{"compound": "VMo₂PtSe₈", "space_group": "P2/m, monoclinic", "method": "r2SCAN+rVV10", "volume per atom [Å^3/atom]": 21.1}
{"compound": "LiIrPb2O6", "space_group": "R3", "method": "MACE-MPA-0 (machine-learned potential)", "remark": "doubtful: it relaxed to a cell whose proportions differ from the given one's by over 8%", "softest optical mode frequency at q = 0 (negative if unstable) [cm^-1]": 74.56}
{"compound": "Ga₄Al₃As₇", "space_group": "R3, rhombohedral", "system": "under 2 GPa pressure", "method": "LAK", "remark": "doubtful: the result may owe much to the strain of another method's geometry", "calculated E_g [eV]": 2.07}
{"compound": "L10 TiIr", "system": "-1.6% [001] uniaxial strain", "method": "WC", "density of states within about 0.2 eV of the Fermi energy [states/eV per atom]": 0.989, "avg. Fermi velocity v_F [10⁵ m/s]": 4.218, "applied uniaxial stress (σ > 0 for tension) [GPa]": -3.346}
{"compound": "ordered SnSe₀.₇₅Te₁.₂₅", "system": "atomically thin sheet", "method": "PBEsol", "remark": "doubtful", "work function φ [eV]": 5.24}
{"compound": "RbScGaF₇", "space_group": "Imma, orthorhombic", "method": "mBEEF", "remark": "doubtful", "orientationally averaged effective hole mass (harmonic average) [m_0]": 7.712}
{"compound": "Ca₂VInAl₂S₈", "space_group": "P4̄2m, tetragonal", "method": "HSE06", "B_0 [GPa]": 39}
{"compound": "ordered Hg₀.₃₇₅Zn₀.₆₂₅S₀.₆₂₅Se₀.₃₇₅", "space_group": "P3m1, trigonal", "method": "MACE-MPA-0 (machine-learned potential)", "heat of formation [eV/atom]": -0.51}
{"compound": "NbPdAg", "space_group": "I4mm, tetragonal", "method": "WC", "avg. Fermi velocity v_F [10⁵ m/s]": 1.902}
{"compound": "hexagonal K3Bi", "space_group": "P63/mmc", "method": "LDA", "remark": "without LO-TO splitting", "highest phonon wavenumber at q = 0 (without LO–TO splitting) [cm^-1]": 135}
{"compound": "VMo3SSe7", "space_group": "P3m1", "method": "rVV10", "largest local spin magnetic moment μ_spin [μ_B]": 0.865}
{"compound": "ordered SnS₀.₂₅Se₀.₇₅", "space_group": "C2/m, monoclinic", "method": "PET-MAD-S 1.6 (machine-learned potential)", "volume per atom [Å^3/atom]": 26.7}
{"compound": "MgErCu2", "space_group": "Fm-3m", "method": "HSE06", "remark": "not the ground state", "density of states within about 0.2 eV of the Fermi energy [states/eV per atom]": 2.038, "spin polarization P close to the Fermi level [%]": -68.95, "largest local spin magnetic moment μ_spin [μ_B]": 2.943}
{"compound": "RbBrF₂", "space_group": "R3̄m, rhombohedral", "method": "SevenNet-l3i5 (machine-learned potential)", "remark": "doubtful: it relaxed to a cell whose proportions differ from the given one's by over 8%; without LO-TO splitting", "highest phonon wavenumber at q = 0 (without LO–TO splitting) [cm^-1]": 365}
{"compound": "Ni₂SbPO₈", "space_group": "Imm2, orthorhombic", "method": "r2SCAN", "volume per atom [Å^3/atom]": 9.4}
{"compound": "PdPbS", "space_group": "Pca2₁, orthorhombic", "system": "same cell size and shape as PdSnS", "method": "r2SCAN", "B_0 [GPa]": 124}